| compound | case | functional | remark | result |
|---|---|---|---|---|
| otherwise H-covered Si(110) | reaction B2H6(g) → BH3* + BH3(g) (dissociative adsorption) at two bonded surface atoms (bare Si and bare Si), 1.25 nm² cell | r2SCAN+rVV10 | the saddle covers only part of the step | d(B–Si) at the TS (bond formed) 2.31 Å; TS bond length of the B–B bond that is cleaved 1.85 Å; R(B-H) in the transition-state geometry, shorter of the two bonds broken 1.33 Å; TS bond length of the longer of the two B–H bonds that are cleaved 1.66 Å; lower bound on the size of the imaginary frequency along the reaction coordinate at the TS 307 cm⁻¹ |
| substitutional Cl on the O site in amorphous In-Ga-O (In:Ga = 3:1) | mean over sites, Fermi level at the conduction band minimum, against ½Cl2 and ½O2 | r2SCAN | a learned potential made the glass; not checked against measurements; the sites that gave a value needn't be typical; some sites trap no further electrons; some of its traps are shallow in r2SCAN, and may ionise in a larger cell | energy of formation for charge state -1 3.83 eV |
| wurtzite GaN with Zr on 6.25% of the cation sites and compensating vacancies on 2.08% of the cation sites | stress-free, one quasi-random Ga44Zr3N48 cell, single domain | LDA | not checked against measurements | piezoelectric stress coefficient e$_{33}$ 0.97 C/m²; piezoelectric stress coefficient e$_{31}$ -0.43 C/m²; piezoelectric stress coefficient e$_{15}$ -0.33 C/m²; piezoelectric stress constant e$_{31}$,f of a clamped thin film -0.71 C/m² |
| the gas-phase reaction CH3CH2CH3 → CH3CHCH3 + H | - | r2SCAN+rVV10//PBE0-D3(BJ) | not checked against measurements | ΔH_298K of reaction 384.7 kJ mol⁻¹ |